## MgPbSnTe3 (P3m1, trigonal)
BEEF-vdW results
frequency of the lowest Γ-point optical mode (negative values denote imaginary frequencies): 35.69 cm⁻¹

## AsLu4P3 (Pm-3m, cubic)
r2SCAN results
frequency of the lowest Γ-point optical mode (negative values denote imaginary frequencies): 83.15 cm⁻¹

## RuNiAl2 (P4/mmm)
HSE06 results
frequency of the lowest Γ-point optical mode (negative values denote imaginary frequencies): 163.2 cm⁻¹

## L12 TiPd3 (Pm-3m), +2.4% biaxial strain in the (111) plane
SevenNet-l3i5 (machine-learned potential) results
frequency of the lowest Γ-point optical mode (negative values denote imaginary frequencies): -53.30 cm⁻¹

## Co5Pt4 (I4/mmm, tetragonal)
PET-OMat-S (machine-learned potential) results
frequency of the lowest Γ-point optical mode (negative values denote imaginary frequencies): 82.59 cm⁻¹

## HgMo3 (Pm-3n, cubic)
PBEsol results
frequency of the lowest Γ-point optical mode (negative values denote imaginary frequencies): 78.96 cm⁻¹

## PdZr (P4/nmm, tetragonal)
PET-MAD-S 1.6 (machine-learned potential) results
frequency of the lowest Γ-point optical mode (negative values denote imaginary frequencies): 93.44 cm⁻¹

## carbonyl sulphide (COS) (R3m, rhombohedral), 1.5 GPa
rVV10 results
frequency of the lowest Γ-point optical mode (negative values denote imaginary frequencies): 134.0 cm⁻¹

## nickel titanium trioxide (NiTiO3) (R3, rhombohedral)
rigid-ion Morse (force field) results
frequency of the lowest Γ-point optical mode (negative values denote imaginary frequencies): 48.24 cm⁻¹

## AgInSn5 (P4/mmm, tetragonal)
PBEsol results
frequency of the lowest Γ-point optical mode (negative values denote imaginary frequencies): 27.03 cm⁻¹

## Pb4CdS3Se2 (R3m)
SevenNet-l3i5 (machine-learned potential) results
frequency of the lowest Γ-point optical mode (negative values denote imaginary frequencies): 25.83 cm⁻¹

## Co3Ni3Pt2 (R3m, rhombohedral)
PET-OMat-S (machine-learned potential) results
frequency of the lowest Γ-point optical mode (negative values denote imaginary frequencies): 40.64 cm⁻¹